{"formula": "As substituted for Si at the Ta-terminated WC-type TaN(0001) // Pnma NiSi(010) coincidence interface", "case": "most stable site, one solute atom per 1.42 nm², matched at 5:19 surface cells, rotated by 7.4°, TaN strained by 3.5% and -3%", "xc": "r2SCAN", "remark": "an idealized interface, with no sites tried inside the TaN", "shortest As-Ni distance from the solute [Å]": 2.33, "shortest As-Ta distance from the solute [Å]": 2.66, "shortest As-Si distance from the solute [Å]": 2.99, "Bader charge of the As solute [e]": -0.54, "Voronoi volume of the As solute [Å³]": 14.4}